Calculations on the (001) face of β-RuP₄ [P1̄, no. 2] (t_film = 4.7 Å) with PBE (remark: doubtful: it includes the strain energy of another functional's geometry) yield a specific surface energy of 1.3 J/m2.
Calculations on the (010) surface of TiTaSi4 [Amm2] (7.1 Å film) with PBE (remark: doubtful: it includes the strain energy of another functional's geometry) yield a specific surface energy of 1.7 J/m2.
In experiments on In (phase not stated), the mean surface energy is 0.674 J/m² (high temperature, printed temperature unit doubtful). Calculations on the (001) surface of In [Im-3m] (5.7 Å film) with PET-MAD-S 1.6 (machine-learned potential) yield a specific surface energy of 0.5 J/m2.
Calculations on the (112̄0) face of trigonal ZnMgSSe [P3m1, no. 156] (t_film = 8.1 Å) with SCAN (remark: doubtful: it includes the strain energy of another functional's geometry) yield a specific surface energy of 0.5 J/m2.
Calculations on the (101̄0) face of trigonal MoTiN₂ [P3̄m1, no. 164] (t_film = 9.9 Å) with PBEsol (remark: doubtful: it includes the strain energy of another functional's geometry) yield a specific surface energy of 2.2 J/m2.
Calculations on the (100) surface of WMo5 [P2/m] (8.1 Å film) with EAM (force field) yield a specific surface energy of 2.8 J/m2.
With PBE, we obtain for the (112̄0) face of trigonal ZnMgO₂ [P3m1, no. 156] (t_film = 6.6 Å) a specific surface energy of 1.1 J/m2.
Experiment gives Y2O3 (monoclinic, C2/m) a mean surface energy of 2.78 J/m² (surface enthalpy). Calculations on the (100) surface of monoclinic Y2O3 [C2/m] (18.2 Å film) with PBEsol yield a specific surface energy of 1.2 J/m2.
With PBEsol, we obtain for the (112̄0) face of rhombohedral BiNi₂Y₂Sb [R3m, no. 160] (t_film = 8.9 Å) a specific surface energy of 1.4 J/m2.
Calculations on the (001) face of C49 HfSi₂ (t_film = 5.5 Å) with r2SCAN (remark: doubtful: it includes the strain energy of another functional's geometry) yield a specific surface energy of 1.7 J/m2.
Calculations on the (101̄0) face of rhombohedral Ti₂CN [R3̄m, no. 166] (t_film = 4.4 Å) with r2SCAN+rVV10 (remark: doubtful: it includes the strain energy of another functional's geometry) yield a specific surface energy of 4.3 J/m2.
Calculations on the (112̄0) face of trigonal HgCdS₂ [P3m1, no. 156] (t_film = 8.3 Å) with PET-MAD-S 1.6 (machine-learned potential) yield a specific surface energy of 0.3 J/m2.
With r2SCAN, we obtain for the (110) face of CaF2-type NiSi₂ (t_film = 3.8 Å) (remark: doubtful: it includes the strain energy of another functional's geometry) a specific surface energy of 1.4 J/m2.
With r2SCAN, we obtain for the (100) face of C11b NbSi₂ (t_film = 4.9 Å) a specific surface energy of 2.3 J/m2.
Calculations on the (010) face of monoclinic PdPtGeSi [P2₁/m, no. 11] (t_film = 7.2 Å) with r2SCAN (remark: doubtful: it includes the strain energy of another functional's geometry) yield a specific surface energy of 1.4 J/m2.
Calculations on the (010) face of monoclinic AlSc₃N₄ [C2/m, no. 12] (t_film = 7.7 Å) with PET-OMat-S (machine-learned potential) yield a specific surface energy of 2.5 J/m2.
With PBE, we obtain for the (11-20) surface of AgBiS2 [R-3m] (4.1 Å film) (remark: doubtful: it includes the strain energy of another functional's geometry) a specific surface energy of 0.2 J/m2.
With rSCAN, we obtain for the (110) face of beta-SbO₂ [C2/c, no. 15] (t_film = 10.1 Å) (remark: doubtful: it includes the strain energy of another functional's geometry) a specific surface energy of 1.5 J/m2.
With PBE, we obtain for the (010) surface of Zr4CN [Cmmm] (7.7 Å film) (remark: doubtful: it includes the strain energy of another functional's geometry) a specific surface energy of 1.9 J/m2.
With PBEsol, we obtain for the (100) face of orthorhombic AlIn₂NAs₂ [Imm2, no. 44] (t_film = 5.8 Å) (remark: doubtful: it includes the strain energy of another functional's geometry) a specific surface energy of 0.7 J/m2.
Calculations on the (100) face of monoclinic WAs₂ [C2/m, no. 12] (t_film = 11.9 Å) with MACE-MPA-0 (machine-learned potential) yield a specific surface energy of 1.3 J/m2.
Calculations on the (100) face of monoclinic Cu₃Ag₂Ni [C2/m, no. 12] (t_film = 4.0 Å) with EAM (force field) yield a specific surface energy of 1.3 J/m2.
Calculations on the (101̄0) face of rhombohedral ZnAgLi₆ [R3̄m, no. 166] (t_film = 5.2 Å) with r2SCAN (remark: doubtful: it includes the strain energy of another functional's geometry) yield a specific surface energy of 0.6 J/m2.
Calculations on the (11-20) surface of PtCuGaAs [P3m1] (7.6 Å film) with MACE-MPA-0 (machine-learned potential) yield a specific surface energy of 0.7 J/m2.
Calculations on the (112̄0) face of hexagonal Au₂PtIr [P6̄m2, no. 187] (t_film = 4.1 Å) with r2SCAN yield a specific surface energy of 1.6 J/m2.
Calculations on the (001) face of tetragonal Au₂Sc [I4/mmm, no. 139] (t_film = 4.4 Å) with r2SCAN (remark: doubtful: it includes the strain energy of another functional's geometry) yield a specific surface energy of 1.4 J/m2.
Calculations on the (110) face of half-Heusler CdLiAs [F4̄3m, no. 216] (t_film = 11.2 Å) with PBEsol+D3(BJ) (remark: doubtful: it includes the strain energy of another functional's geometry) yield a specific surface energy of 0.8 J/m2.
Calculations on the (112̄0) face of rhombohedral KRbCl₂ [R3̄m, no. 166] (t_film = 9.0 Å) with PBE (remark: doubtful: it includes the strain energy of another functional's geometry) yield a specific surface energy of 0.3 J/m2.
With revPBE, we obtain for the (11-20) surface of delta-WN [P-6m2] (5.7 Å film) (remark: doubtful: it includes the strain energy of another functional's geometry) a specific surface energy of 1.6 J/m2.
Calculations on the (101̄0) face of rhombohedral PtIr [R3̄m, no. 166] (t_film = 6.3 Å) with PET-MAD-S 1.6 (machine-learned potential) yield a specific surface energy of 2.2 J/m2.
Calculations on the (110) face of rock-salt PbSe (t_film = 6.6 Å) with PBE yield a specific surface energy of 0.5 J/m2.
With PBE, we obtain for the (010) face of orthorhombic MoW₂Si₆ [Fmmm, no. 69] (t_film = 15.7 Å) a specific surface energy of 2.4 J/m2.